Relaxed structures from a DFT study of the reaction Si-O + NH3 → Si-NH2 + H-O of one molecule with one Si-O bond in amorphous SiO2 of low density

They can include metastable forms, forms that only their symmetry keeps from distorting, and reference structures, such as a clean host or a free molecule. Many lattices were held, and may come from another functional. Learned potentials proposed many of the starting structures, and made any amorphous part.

A cell of the film with the gas or its products, at a minimum along the reaction's path (3 H, 1 N, 72 O and 36 Si atoms), relaxed in r2SCAN+rVV10:
112
Lattice="12.0063 -0.0987 -0.417 -0.0958 12.1549 0.129 -0.4126 0.1279 12.502" pbc="T T T"
O 10.222 1.215 -0.103
O 7.915 2.491 -0.001
Si 7.573 4.045 0.007
Si 10.789 10.095 0.043
O 1.908 4.314 0.055
O 11.815 11.361 0.09
O 11.684 8.751 0.184
O 1.628 6.973 0.318
O 7.911 12.03 0.278
O 8.892 4.935 0.376
O 0.783 1.845 0.495
Si 0.596 3.453 0.493
Si 1.261 8.502 0.706
O 7.224 9.506 0.683
Si 7.098 7.903 0.802
O 6.435 4.309 1.13
O 9.692 10.262 1.225
Si 8.13 10.738 1.226
O 8.474 7.322 1.452
Si 9.088 5.848 1.716
O 5.827 7.534 1.738
O 0.153 3.979 1.938
O 10.64 5.965 2.112
O 1.723 8.66 2.249
Si 6.7 4.458 2.719
O 7.702 11.118 2.748
O 8.2 5.112 2.878
Si -0.049 5.205 2.953
O 1.228 6.184 3.048
Si 5.255 7.025 3.17
O 5.566 5.433 3.317
O 3.671 7.222 3.256
Si 2.096 7.526 3.35
O 6.691 2.992 3.391
O 8.523 1.08 4.037
O 11.708 4.405 3.961
Si 8.318 11.594 4.168
O 5.997 7.85 4.366
O 9.687 10.733 4.38
O 8.63 8.246 4.527
Si 7.459 2.205 4.574
O 1.751 8.057 4.837
O 11.264 8.58 4.764
Si 9.824 9.252 5.043
Si 7.318 7.585 5.257
Si 11.384 4.955 5.433
O 7.371 5.965 5.416
O 6.367 1.442 5.496
O 8.183 3.343 5.462
O 9.843 5.382 5.539
O 7.38 11.239 5.455
Si 0.518 7.933 5.879
Si 8.395 4.853 5.968
O 0.252 6.364 6.158
O 4.934 11.41 6.268
Si 6.374 12.143 6.365
O 11.646 3.757 6.452
O 9.672 9.404 6.65
O 7.318 8.215 6.766
O 3.275 9.48 7.166
O 2.53 12.027 7.212
O 0.877 8.567 7.325
Si 3.792 10.999 7.313
O 8.216 4.782 7.589
Si 8.713 8.505 7.582
O 6.953 0.248 7.748
O 1.378 2.138 7.791
O 9.464 7.081 7.848
O 10.811 1.665 7.889
H 5.845 2.565 8.076
Si -0.031 2.885 8.082
Si 2.223 8.771 8.188
Si 1.855 0.665 8.269
H 7.415 2.951 8.329
Si 8.809 5.851 8.663
O 2.844 7.365 8.726
Si 11.112 0.361 8.831
N 6.598 2.51 8.764
O 4.424 11.093 8.796
O 0.42 12.004 8.835
O 9.804 11.475 8.894
O 8.484 9.194 8.993
Si 6.953 0.642 9.387
O 0.084 3.749 9.435
O 2.918 0.852 9.489
O 9.869 5.041 9.531
O 1.969 9.682 9.528
H 6.339 3.101 9.559
O 7.682 6.485 9.607
O 5.104 6.499 9.788
Si 8.776 10.565 9.78
O 7.354 11.254 9.988
Si 11.297 4.582 10.059
Si 3.643 7.077 10.111
Si 4.07 12.051 10.054
O 5.505 0.725 10.212
O 11.385 0.874 10.337
O 8.141 1.366 10.334
Si 6.462 6.282 10.625
O 0.245 5.955 10.753
O 2.88 5.987 11.02
O 3.729 8.45 10.98
Si 2.712 9.718 10.998
O 6.55 4.72 11.108
O 9.545 10.204 11.16
O 3.541 11.085 11.24
O 11.051 3.809 11.46
Si 1.484 5.884 11.803
Si 11.282 0.851 11.943
Si 8.258 1.306 11.949
O 6.506 7.32 11.857
O 1.645 9.601 12.194

A cell of the film after the reaction (3 H, 1 N, 72 O and 36 Si atoms), relaxed in r2SCAN+rVV10:
112
Lattice="12.0063 -0.0987 -0.417 -0.0958 12.1549 0.129 -0.4126 0.1279 12.502" pbc="T T T"
Si 10.909 10.159 -0.165
O 11.865 8.86 -0.088
O 11.851 11.475 0.028
O 8.029 11.955 -0.005
O 10.238 1.332 0.162
Si 7.486 4.001 0.196
O 1.913 4.418 0.18
O 7.831 2.443 0.448
O 1.801 7.088 0.355
O 0.776 1.968 0.472
O 8.815 4.892 0.543
Si 0.573 3.576 0.553
O 7.249 9.461 0.607
Si 1.399 8.613 0.71
Si 7.045 7.871 0.857
O 9.771 10.127 0.982
Si 8.245 10.683 0.976
O 6.305 4.372 1.239
O 8.381 7.295 1.587
O 5.745 7.615 1.793
Si 8.988 5.821 1.873
O 0.098 4.04 2.011
O 10.534 5.954 2.292
O 1.616 8.753 2.308
O 7.963 11.348 2.389
Si 6.55 4.49 2.833
O 8.07 5.096 3.021
Si -0.1 5.247 3.054
O 1.146 6.273 3.077
Si 5.169 7.098 3.223
O 3.588 7.341 3.317
O 5.432 5.5 3.397
Si 2.005 7.616 3.405
O 6.484 3.017 3.48
Si 8.142 11.621 3.939
O 8.317 1.082 4.112
O 11.759 4.449 4.078
O 5.966 7.872 4.41
O 9.435 10.792 4.458
Si 7.203 2.163 4.649
O 8.626 8.212 4.628
O 6.757 11.051 4.56
O 1.653 8.123 4.9
O 11.239 8.876 4.869
Si 9.715 9.344 5.127
Si 7.267 7.589 5.319
O 6.083 1.268 5.407
Si 11.33 5.01 5.522
O 7.328 5.977 5.529
O 7.823 3.281 5.643
O 9.739 5.075 5.631
Si 6.108 11.809 5.827
Si 0.42 8.089 5.95
O 4.617 11.251 6.028
Si 8.241 4.772 6.096
O -0.077 6.576 6.161
O 9.555 9.471 6.729
O 7.18 8.293 6.792
O -0.112 4.105 7.04
O 7.154 11.56 7.027
Si 3.741 11.023 7.343
O 2.417 11.968 7.343
H 7.418 0.24 7.409
O 0.898 8.598 7.419
O 3.34 9.469 7.412
Si 8.553 8.59 7.629
H 6.228 1.972 7.725
O 8.119 4.783 7.721
O 1.473 2.195 7.839
O 10.895 1.864 7.895
O 9.284 7.158 7.893
H 7.735 2.52 8.134
N 7.08 1.747 8.227
Si 0.124 3.026 8.173
Si 2.225 8.74 8.328
Si 1.871 0.726 8.387
Si 8.811 5.857 8.725
O 4.613 11.436 8.653
O 9.8 11.654 8.707
O 2.842 7.317 8.831
Si 11.072 0.555 8.854
O 8.33 9.354 9.01
O 0.425 12.17 9.069
O 10.079 5.122 9.352
O 2.963 0.914 9.574
O 0.279 3.766 9.6
Si 8.807 10.757 9.631
Si 7.033 0.98 9.741
O 1.989 9.653 9.675
O 5.186 6.429 9.816
O 7.803 6.38 9.854
O 7.458 11.598 9.853
Si 4.184 12.181 10.036
Si 11.416 4.684 10.088
Si 3.737 7.037 10.163
O 5.526 0.942 10.363
O 11.083 1.056 10.391
O 8.109 1.8 10.635
Si 6.487 6.151 10.739
O 0.362 6.056 10.811
O 3.871 8.438 10.985
O 9.668 10.388 10.953
O 2.998 5.974 11.126
Si 2.89 9.73 11.052
O 3.782 11.072 11.136
O 6.535 4.597 11.245
O 11.05 3.99 11.51
Si 1.583 5.955 11.881
Si 11.233 0.985 11.995
O 6.453 7.199 11.968
Si 8.283 1.434 12.204
O 1.954 9.716 12.361

A cell of the film with the gas or its products, at a minimum along the reaction's path (3 H, 1 N, 72 O and 36 Si atoms), relaxed in r2SCAN+rVV10:
112
Lattice="12.0063 -0.0987 -0.417 -0.0958 12.1549 0.129 -0.4126 0.1279 12.502" pbc="T T T"
O 10.28 1.205 -0.112
O 7.964 2.463 -0.019
Si 7.63 4.019 -0.013
O 1.972 4.306 0.034
Si 10.859 10.082 0.02
O 11.877 11.352 0.074
O 11.76 8.742 0.158
O 1.703 6.966 0.295
O 7.976 12.003 0.254
O 8.95 4.904 0.362
O 0.843 1.836 0.473
Si 0.661 3.445 0.475
Si 1.337 8.496 0.685
O 7.293 9.477 0.656
Si 7.163 7.875 0.78
O 6.49 4.289 1.108
O 9.759 10.237 1.202
Si 8.196 10.71 1.201
O 8.532 7.29 1.44
Si 9.146 5.816 1.703
O 5.886 7.512 1.711
O 0.225 3.966 1.924
O 10.697 5.934 2.106
O 1.794 8.655 2.229
Si 6.751 4.435 2.698
O 7.763 11.089 2.721
O 8.255 5.079 2.861
Si 0.018 5.189 2.94
O 1.286 6.182 3.025
Si 5.317 7.01 3.146
O 3.733 7.209 3.238
O 5.624 5.418 3.296
Si 2.159 7.52 3.331
O 6.732 2.97 3.373
O 8.572 1.061 4.004
O 11.797 4.388 3.952
Si 8.374 11.575 4.14
O 6.063 7.837 4.338
O 9.748 10.723 4.357
Si 7.515 2.188 4.549
O 8.696 8.235 4.504
O 11.33 8.576 4.745
O 1.815 8.049 4.819
Si 9.887 9.243 5.021
Si 7.382 7.575 5.232
O 8.249 3.33 5.425
Si 11.453 4.946 5.416
O 7.436 5.955 5.39
O 7.434 11.219 5.424
O 6.435 1.428 5.485
O 9.909 5.369 5.496
Si 8.463 4.84 5.931
Si 0.583 7.928 5.861
O 0.311 6.36 6.143
O 4.99 11.4 6.239
Si 6.436 12.123 6.342
O 11.703 3.76 6.451
O 9.732 9.394 6.628
O 7.379 8.204 6.742
O 3.342 9.463 7.142
O 2.582 12.006 7.189
O 0.942 8.559 7.309
Si 3.851 10.985 7.286
O 8.291 4.763 7.553
Si 8.775 8.492 7.559
O 7.022 0.211 7.724
O 1.437 2.121 7.764
O 9.527 7.065 7.816
O 10.872 1.657 7.871
H 5.918 2.545 8.061
Si 0.034 2.874 8.068
Si 1.915 0.649 8.246
Si 2.292 8.758 8.168
H 7.506 2.904 8.253
Si 8.88 5.83 8.631
N 6.695 2.486 8.721
O 2.915 7.353 8.704
Si 11.169 0.351 8.814
O 4.487 11.082 8.766
O 0.48 11.994 8.824
O 9.861 11.465 8.869
O 8.552 9.174 8.973
Si 7.026 0.621 9.36
O 0.164 3.724 9.429
O 2.983 0.84 9.461
H 6.476 3.095 9.516
O 9.948 5.023 9.491
O 2.043 9.67 9.509
O 7.752 6.454 9.58
O 5.175 6.484 9.765
Si 8.841 10.547 9.759
Si 11.369 4.568 10.04
O 7.418 11.233 9.972
Si 4.138 12.042 10.023
Si 3.715 7.064 10.089
O 5.572 0.72 10.172
O 11.434 0.864 10.321
O 8.21 1.343 10.316
Si 6.532 6.256 10.6
O 0.314 5.946 10.73
O 2.948 5.976 10.997
O 3.805 8.437 10.957
Si 2.791 9.707 10.977
O 6.617 4.694 11.083
O 9.617 10.191 11.135
O 3.619 11.076 11.214
O 11.113 3.806 11.445
Si 1.552 5.875 11.781
O 6.581 7.29 11.835
Si 11.34 0.842 11.927
Si 8.319 1.284 11.932
O 1.727 9.594 12.178

A cell of the film after the reaction (3 H, 1 N, 72 O and 36 Si atoms), relaxed in r2SCAN+rVV10:
112
Lattice="12.0063 -0.0987 -0.417 -0.0958 12.1549 0.129 -0.4126 0.1279 12.502" pbc="T T T"
Si 11.93 0.712 -0.381
O 8.08 2.478 0.044
Si 7.638 4.017 0.018
Si 10.938 10.095 0.047
O 2.105 4.356 0.097
O 11.809 8.73 0.09
O 8.209 12.038 0.106
O 10.525 1.23 0.274
O 8.916 4.962 0.404
O 1.818 7.004 0.382
Si 0.786 3.47 0.464
O 1.049 1.87 0.559
O 7.334 9.527 0.573
O -0.007 11.42 0.64
Si 1.387 8.526 0.722
Si 7.128 7.938 0.817
O 6.474 4.226 1.129
Si 8.279 10.751 1.085
O 9.808 10.19 1.205
O 8.473 7.337 1.513
O 0.192 4.042 1.839
Si 9.087 5.859 1.756
O 5.843 7.671 1.781
O 10.641 5.975 2.151
O 1.722 8.692 2.298
O 7.777 11.238 2.541
Si 6.689 4.453 2.716
O 8.185 5.103 2.896
Si -0.04 5.196 2.924
O 1.229 6.183 3.059
O 5.563 5.477 3.244
Si 5.25 7.074 3.178
O 3.661 7.257 3.291
O 6.635 3.013 3.448
Si 2.076 7.533 3.387
O 11.69 4.319 3.894
Si 8.24 11.579 4.04
O 8.429 1.056 4.113
O 5.962 7.842 4.429
O 9.58 10.71 4.351
Si 7.325 2.161 4.631
O 8.588 8.185 4.613
O 11.202 8.619 4.824
O 1.669 8.017 4.877
Si 9.743 9.259 5.072
O 7.103 11.061 5.083
Si 11.235 4.884 5.328
Si 7.259 7.559 5.348
O 6.192 1.294 5.41
O 9.68 5.269 5.357
O 7.257 5.938 5.538
O 7.963 3.266 5.634
Si 0.414 7.87 5.894
O 4.634 11.234 5.933
Si 8.299 4.804 6.027
Si 6.101 11.896 6.034
O 0.071 6.306 6.064
O 11.407 3.727 6.412
O 9.566 9.499 6.666
O 7.263 8.23 6.847
O 3.003 9.424 7.047
O 2.36 12.041 6.976
Si 3.544 10.931 7.075
O 0.752 8.349 7.409
O 1.306 2.209 7.545
Si 8.667 8.571 7.632
O 6.608 11.833 7.564
O 8.329 4.807 7.652
H 7.952 2.221 7.799
O 9.469 7.168 7.865
Si 1.824 0.768 8.05
Si -0.032 2.976 8.042
O 10.868 1.797 8.13
Si 2.122 8.672 8.193
O 4.21 11.051 8.546
N 7.39 1.996 8.615
Si 8.927 5.891 8.703
O 2.923 7.351 8.714
H 6.748 2.757 8.813
O 0.488 12.119 8.824
Si 6.814 0.402 8.883
O 10 11.508 8.882
Si 11.243 0.45 8.974
O 8.484 9.312 9.037
O 2.961 1.014 9.189
O 0.31 3.942 9.284
O 10.085 5.153 9.512
O 1.87 9.584 9.533
O 7.831 6.48 9.716
O 5.495 0.66 9.81
H 8.42 1.935 9.824
O 5.241 6.562 9.758
Si 8.948 10.672 9.771
Si 3.978 12.088 9.77
O 7.611 11.557 9.908
Si 11.513 4.651 10.008
Si 3.778 7.14 10.083
O 11.608 0.782 10.507
O 9.048 1.632 10.547
Si 6.549 6.263 10.658
O 0.445 6.011 10.803
O 3.85 8.57 10.867
Si 2.733 9.754 10.926
O 3.454 11.205 11.017
O 6.609 4.697 11.125
O 3.073 6.079 11.076
O 9.678 10.311 11.163
O 11.315 3.75 11.34
Si 1.68 5.929 11.854
O 6.521 7.281 11.914
Si 8.643 1.403 12.075
O 1.812 9.627 12.239

A cell of the film with the gas or its products, at a minimum along the reaction's path (3 H, 1 N, 72 O and 36 Si atoms), relaxed in r2SCAN+rVV10:
112
Lattice="12.4494 0.5335 -0.5064 0.535 12.3085 0.1234 -0.499 0.114 12.1183" pbc="T T T"
O 7.357 6.412 -0.082
O 11.517 1.866 -0.038
Si 4.233 9.147 0.05
Si 11.46 10.479 0.01
Si 7.678 3.211 0.055
Si 10.677 3.169 0.402
O 11.148 6.327 0.531
O 9.112 2.752 0.677
O 2.861 9.657 0.733
Si 6.263 5.587 0.807
O 12.804 10.624 0.905
O 10.247 10.078 1.002
O 6.853 4.11 1.126
O 1.164 7.633 1.148
Si 1.998 6.242 1.189
O 5.121 8.524 1.253
O 11.394 3.957 1.638
Si 1.619 9.122 1.615
Si 11.945 5.497 1.701
O 1.088 5.082 1.857
O 3.359 6.568 2.012
O 5.936 6.285 2.228
Si 4.741 7.369 2.34
Si 10.196 9.864 2.614
O 11.214 8.668 3.007
O 8.679 9.55 3.108
O 11.685 6.113 3.161
O 2.057 9.05 3.159
O 10.718 11.215 3.373
O 4.531 8.085 3.759
Si 11.634 7.485 4.022
O 3.897 10.642 3.98
Si 3.331 9.124 4.147
O 6.565 10.809 4.137
Si 7.913 9.968 4.496
O 9.494 0.976 4.773
Si 5.15 11.252 4.792
O 4.616 0.567 4.855
Si 10.332 11.693 4.875
O 0.623 7.228 5.213
O 10.509 7.373 5.173
O 8.967 10.934 5.293
O 6.961 1.594 5.444
O 7.558 8.733 5.442
O 2.827 8.666 5.596
O 8.873 3.358 5.738
Si 8.531 1.774 5.791
O 11.509 11.321 5.916
Si 5.479 1.319 6.02
Si 1.625 7.871 6.317
O 4.922 10.61 6.271
O 4.798 2.686 6.542
Si 10.21 7.017 6.718
O 7.497 5.381 6.85
O 10.046 5.411 6.907
Si 8.779 4.425 6.95
Si 7.532 8.634 7.127
Si 12.392 10.775 7.135
O 2.249 6.672 7.217
O 0.862 9 7.183
O 5.554 0.321 7.309
O 8.825 1.218 7.299
O 6.237 7.623 7.307
O 8.983 7.871 7.288
O 7.196 10.235 7.418
Si 5.812 11.03 7.548
O 5.102 5.123 7.563
O 11.494 7.376 7.614
Si 4.474 3.651 7.802
O 2.897 4.041 7.825
Si 6.366 6.086 7.76
O 8.65 3.591 8.341
Si 2.381 5.498 8.332
O 0.853 11.446 8.276
O 11.483 10.216 8.383
Si 8.603 2.004 8.704
Si 12.314 6.881 8.904
O 5.002 10.713 8.908
O 0.921 5.234 8.957
O 4.98 2.949 9.191
O 7.184 1.53 9.313
O 6.676 6.168 9.35
N 7.783 8.812 9.271
H 8.25 9.711 9.392
O 3.348 5.984 9.546
O 9.787 1.713 9.737
H 8.373 8.11 9.718
Si 12.245 9.645 9.713
H 6.896 8.869 9.775
Si 1.285 11.604 9.844
O 0.544 7.707 9.97
O 2.854 11.973 9.951
Si 5.767 1.801 10.055
O 11.459 6.261 10.09
O 4.804 0.516 10.248
Si 4.4 11.525 10.178
O -0.177 0.369 10.51
O 8.963 6.484 10.556
O 0.982 10.168 10.554
Si 7.478 5.861 10.688
Si 10.844 1.061 10.756
O 7.502 4.264 10.889
O 11.175 9.504 10.931
Si 10.345 5.895 11.149
Si 3.321 6.408 11.09
O 3.489 8.027 11.141
O 10.236 4.292 11.253
O 4.461 10.502 11.438
O 10.707 11.984 11.364
O 6.186 2.194 11.587
O 1.93 5.942 11.802
O 4.479 5.641 11.933

A cell of the film with the gas or its products, at a minimum along the reaction's path (3 H, 1 N, 72 O and 36 Si atoms), relaxed in r2SCAN+rVV10:
112
Lattice="12.4494 0.5335 -0.5064 0.535 12.3085 0.1234 -0.499 0.114 12.1183" pbc="T T T"
O 11.564 1.918 -0.112
Si 7.75 3.426 -0.051
O 7.355 6.562 0.021
Si 4.256 9.154 0.023
Si 11.545 10.513 -0.035
Si 10.727 3.23 0.327
O 9.157 2.857 0.559
O 11.09 6.356 0.595
O 2.894 9.673 0.716
Si 6.297 5.635 0.819
O 10.327 10.069 0.933
O 6.898 4.167 1.125
O 1.17 7.677 1.132
Si 1.991 6.278 1.188
O 5.137 8.532 1.234
O 0.408 10.149 1.407
O 11.432 3.964 1.608
Si 1.651 9.153 1.606
Si 11.927 5.516 1.722
O 1.068 5.143 1.873
O 3.343 6.614 2.022
O 5.913 6.287 2.257
Si 4.742 7.387 2.335
Si 10.256 9.854 2.537
O 8.697 9.585 2.933
O 11.212 8.639 2.998
O 11.659 6.09 3.208
O 2.074 9.082 3.154
O 10.754 11.186 3.338
O 4.551 8.126 3.748
Si 11.638 7.478 4.042
O 3.897 10.663 4.027
O 6.579 10.871 3.964
Si 3.339 9.139 4.149
Si 7.913 10.011 4.285
O 9.456 0.923 4.71
Si 5.208 11.22 4.769
Si 10.335 11.655 4.833
O 4.647 0.507 4.931
O 0.646 7.218 5.193
O 10.545 7.45 5.239
O 7.464 8.731 5.152
O 8.959 10.861 5.208
O 6.97 1.658 5.458
O 2.842 8.675 5.597
O 8.983 3.321 5.68
Si 8.56 1.761 5.753
O 11.499 11.319 5.896
Si 5.548 1.224 6.083
O 5.165 10.447 6.206
Si 1.641 7.865 6.303
O 4.744 2.483 6.682
O 7.495 5.266 6.732
Si 7.399 8.451 6.738
Si 10.159 7.027 6.751
Si 8.824 4.387 6.886
O 10.056 5.417 6.854
O 6.165 7.446 7.04
O 0.849 8.991 7.148
Si 12.423 10.8 7.101
O 2.273 6.671 7.199
O 8.805 7.792 7.202
O 8.861 1.191 7.254
O 6.363 12.414 7.372
O 5.097 4.997 7.488
O 7.192 9.812 7.633
Si 5.944 10.857 7.563
Si 6.364 5.957 7.66
Si 4.417 3.576 7.831
O 2.852 4.023 7.831
O 11.304 7.434 7.792
O 0.925 11.463 8.204
O 8.712 3.575 8.282
Si 2.352 5.494 8.321
O 11.538 10.284 8.375
Si 8.627 1.997 8.65
O 0.855 5.285 8.884
O 5.021 10.714 8.876
Si 12.306 6.935 8.951
O 7.173 1.583 9.214
O 4.907 2.948 9.249
O 6.697 6.146 9.209
O 3.32 5.962 9.543
H 7.822 8.729 9.627
O 9.794 1.699 9.694
Si 12.334 9.693 9.672
Si 1.349 11.65 9.778
O 0.63 7.761 9.884
O 2.919 12.033 9.9
Si 5.806 1.846 10.05
H 6.276 8.627 10.175
Si 4.454 11.552 10.153
O 4.901 0.506 10.26
O 11.613 6.372 10.26
O -0.142 0.403 10.426
N 7.239 8.348 10.374
O 9.07 6.633 10.513
O 1.079 10.213 10.5
Si 7.473 6.307 10.64
Si 10.888 1.095 10.699
O 7.53 4.619 10.914
O 11.291 9.535 10.904
Si 3.341 6.413 11.084
O 3.524 8.038 11.105
O 10.326 4.367 11.197
Si 10.369 5.978 11.17
H 7.513 8.801 11.247
O 10.779 12.014 11.33
O 4.487 10.508 11.402
O 6.295 2.348 11.505
O 1.952 5.972 11.812
O 4.514 5.68 11.926

A cell of the film after the reaction (3 H, 1 N, 72 O and 36 Si atoms), relaxed in r2SCAN+rVV10:
112
Lattice="12.4494 0.5335 -0.5064 0.535 12.3085 0.1234 -0.499 0.114 12.1183" pbc="T T T"
Si 7.618 3.326 -0.06
O 11.351 1.809 -0.001
O 7.423 6.535 0.028
Si 4.183 9.15 0.027
Si 11.509 10.258 0.164
Si 10.599 3.167 0.415
O 9.011 2.845 0.633
O 11.156 6.286 0.653
O 2.763 9.504 0.7
Si 6.266 5.678 0.796
O 6.778 4.167 1.045
O 10.392 9.64 1.141
O 5.041 8.504 1.247
Si 2.027 6.196 1.316
O 1.131 7.538 1.516
O 0.374 9.985 1.576
O 11.379 3.892 1.662
Si 12.023 5.396 1.717
O 1.15 4.919 1.79
Si 1.659 9.059 1.774
O 5.957 6.317 2.248
O 3.385 6.497 2.153
Si 4.743 7.371 2.385
Si 10.215 9.685 2.742
O 8.618 9.603 3.025
O 11.94 6.045 3.178
O 2.245 9.208 3.251
O 10.744 11.091 3.413
O 11.009 8.478 3.466
O 4.619 8.105 3.807
Si 11.966 7.353 4.114
O 6.692 11.147 4.072
O 4.099 10.692 4.175
Si 3.502 9.202 4.255
Si 7.88 10.102 4.374
O 9.29 0.852 4.779
O 4.479 0.687 4.95
O 0.989 7.41 4.94
Si 5.324 11.406 4.918
Si 10.325 11.621 4.892
O 7.287 8.861 5.189
O 9.034 10.735 5.347
O 11.49 6.867 5.562
O 6.801 1.363 5.695
O 3.014 8.831 5.739
Si 8.381 1.553 5.92
O 8.659 3.146 5.918
O 11.514 11.417 5.951
Si 5.256 1.471 6.15
O 8.977 7.105 6.066
Si 1.741 7.995 6.267
O 5.491 10.724 6.393
O 4.79 2.973 6.484
Si 7.774 8.099 6.508
Si 10.369 6.537 6.635
O 10.249 4.952 6.888
O 6.463 7.317 7.023
O 0.796 9.026 7.083
Si 12.398 10.814 7.141
Si 8.919 4.106 7.191
O 2.244 6.786 7.204
O 8.775 0.922 7.378
O 4.934 0.663 7.514
O 7.685 5.08 7.487
H 9.303 9.496 7.628
O 2.802 4.184 7.728
Si 4.365 3.771 7.836
O 5.123 5.193 7.816
N 8.396 9.061 7.8
Si 5.628 11.365 7.883
Si 6.473 6.014 7.962
O 10.821 7.202 8.045
Si 2.221 5.588 8.287
H 7.568 10.296 8.294
O 0.863 11.457 8.322
O 11.461 10.237 8.372
O 9.074 3.215 8.517
O 7.023 11.094 8.599
O 0.681 5.325 8.71
H 8.486 8.527 8.667
Si 8.497 1.72 8.774
O 4.396 10.924 8.851
Si 12.116 6.845 8.961
O 6.918 1.68 9.074
O 4.695 2.984 9.219
O 6.7 6.568 9.47
O 3.121 5.976 9.577
Si 12.224 9.63 9.696
O 0.442 7.689 9.806
Si 1.131 11.633 9.93
O 11.91 0.766 10.01
O 9.309 1.218 10.036
Si 5.589 1.853 9.987
O 4.658 0.566 10.313
O 11.648 6.203 10.339
Si 4.139 11.657 10.276
O 2.6 12.2 10.261
O 0.967 10.131 10.546
O 9.059 6.595 10.618
O 7.448 4.461 10.824
Si 7.531 6.083 10.756
Si 10.583 0.858 10.932
O 3.522 8.105 11.025
O 11.251 9.422 10.976
Si 3.29 6.5 11.075
Si 10.379 5.908 11.25
O 10.202 4.305 11.285
O 6.163 2.296 11.451
O 4.318 10.591 11.492
O 10.611 11.804 11.723
O 4.503 5.783 11.885
O 1.936 6.124 11.887

A cell of the film with the gas or its products, at a minimum along the reaction's path (3 H, 1 N, 72 O and 36 Si atoms), relaxed in r2SCAN+rVV10:
112
Lattice="12.0063 -0.0987 -0.417 -0.0958 12.1549 0.129 -0.4126 0.1279 12.502" pbc="T T T"
O 10.121 1.233 -0.06
O 7.811 2.517 -0.074
Si 7.501 4.076 -0.028
O 11.734 11.443 0.034
Si 10.752 10.156 0.148
O 8.842 4.924 0.347
O 1.53 7.081 0.299
O 7.806 12.066 0.347
O 0.693 1.918 0.393
Si 0.479 3.522 0.435
O 11.653 8.849 0.444
Si 7.06 7.92 0.75
O 7.179 9.532 0.708
Si 1.223 8.601 0.765
O 6.41 4.312 1.149
O 8.469 7.345 1.332
O 9.632 10.379 1.304
Si 8.049 10.771 1.294
Si 9.073 5.875 1.645
O 5.839 7.505 1.74
O 0.247 4.044 1.939
O 10.633 5.987 2.014
O 1.854 8.733 2.247
Si 6.727 4.471 2.724
O 8.199 5.192 2.849
O 7.597 11.077 2.84
Si -0.055 5.274 2.931
O 1.189 6.297 3.057
Si 5.267 6.994 3.172
O 5.572 5.408 3.341
O 3.687 7.193 3.278
O 6.781 3.008 3.404
Si 2.134 7.583 3.354
O 11.66 4.515 3.951
O 8.535 1.031 4.052
Si 8.212 11.566 4.26
O 6.003 7.806 4.384
O 8.624 8.154 4.483
O 9.562 10.673 4.508
Si 7.588 2.258 4.582
O 11.276 8.593 4.653
O 1.801 8.149 4.836
Si 9.802 9.141 5.02
O 8.475 3.37 5.324
Si 7.324 7.508 5.257
O 7.41 5.898 5.428
Si 11.437 5.021 5.461
O 6.524 1.643 5.632
O 7.307 11.356 5.618
O 9.914 5.471 5.695
Si 0.538 8.001 5.833
Si 8.476 4.826 6.001
O 0.32 6.437 6.152
Si 6.462 0.214 6.382
H 10.326 11.702 6.438
O 4.86 11.799 6.395
O 9.758 9.149 6.649
O -0.211 3.893 6.837
O 7.35 8.172 6.753
H -0.082 12.182 6.81
N 11.197 11.653 6.966
O 2.963 10.047 7.076
H 11.42 10.66 7.057
O 2.654 0.511 7.327
O 0.805 8.727 7.266
Si 3.656 11.464 7.399
O 8.147 4.623 7.581
Si 8.739 8.337 7.611
O 6.908 0.453 7.937
O 10.841 1.772 7.875
O 9.33 6.872 7.971
Si 2.152 9.079 8.098
Si -0.159 3.137 8.249
O 1.374 2.614 8.409
O 2.999 7.748 8.489
Si 11.154 0.362 8.698
Si 1.966 1.143 8.681
Si 8.436 5.74 8.718
O 4.292 11.284 8.875
O 11.486 4.077 8.997
O 8.632 9.072 9.008
O 9.845 11.416 9.025
O 0.783 0.157 9.152
O 7.157 6.501 9.33
O 1.825 9.814 9.525
Si 7.001 0.319 9.565
O 3.128 1.215 9.808
Si 8.892 10.408 9.845
O 9.21 5.048 9.936
O 4.7 6.387 10.009
Si 3.349 7.224 9.992
O 7.389 10.974 10.025
Si 4.074 12.169 10.221
O 11.125 0.991 10.263
O 8.071 1.268 10.338
Si 10.742 4.736 10.258
O 5.622 0.628 10.375
O 2.155 6.289 10.522
O 11.573 6.087 10.596
Si 6.184 6.3 10.605
O 3.508 8.506 10.987
Si 2.555 9.822 11.003
O 6.436 4.787 11.126
O 9.539 10.044 11.266
O 3.446 11.144 11.298
O 10.77 3.81 11.577
Si 1.052 6.074 11.664
O 6.407 7.402 11.778
Si 11.164 0.927 11.851
Si 8.172 1.321 11.976
O 1.477 9.729 12.189
O 1.25 4.582 12.299
